DFT results

At the hybrid DFT (HSE06) level, LiIn5S4Se4 (space group P-42m) shows a volume per atom of 27.1 A^3/atom. According to DFT (r2SCAN), Mo₄W₅Ta (space group P4/mmm) has an E_f of -0.04 eV per atom.